We ran BEEF-vdW on PtAl6 (space group C2/m) and found that its average DOS within approximately ±0.2 eV of the Fermi level is 0.344 states/eV per atom.

We ran WC on Ni2TaAl3 (space group Cmmm) and found that its average DOS within approximately ±0.2 eV of the Fermi level is 0.542 states/eV per atom.

We ran DFT-r2SCAN on cubic SnCoLa3 (space group Pm-3m) (under biaxial strain of +1.6% in the (111) plane) and found that its average DOS within approximately ±0.2 eV of the Fermi level is 0.683 states/eV per atom, its E_strain is 5.050 meV/atom and its mean in-plane normal stress in the tension-positive convention is 1.662 GPa.

We ran AM05 on tetragonal In2Co3W (space group P4/mmm) and found that its average DOS within approximately ±0.2 eV of the Fermi level is 0.910 states/eV per atom.

We ran DFT-PBEsol on tetragonal Al5CoHf (space group P4/mmm) and found that its average DOS within approximately ±0.2 eV of the Fermi level is 0.352 states/eV per atom, its G_VRH is 80.84 GPa, its Hill Young's modulus EH is 198.4 GPa, its elastic tensor component C11 is 241.8 GPa, its elastic tensor component C12 is 47.87 GPa and its elastic tensor component C13 is 65.40 GPa.

We ran DFT-PBEsol on monoclinic VHfS2Se2 (space group C2/m) and found that its average DOS within approximately ±0.2 eV of the Fermi level is 0.459 states/eV per atom, its spin polarization near EF is 83.07 % and its max. atomic spin moment ms is 1.380 μB.

We ran rMS-RPBEl on orthorhombic NbW2 (space group Cmcm) (under biaxial strain of +1.2% in the (100) plane) and found that its average DOS within approximately ±0.2 eV of the Fermi level is 0.432 states/eV per atom.

When rhombohedral Sn4NiRu (space group R-3m) is calculated with DFT (LDA), the average DOS within approximately ±0.2 eV of the Fermi level is 0.524 states/eV per atom.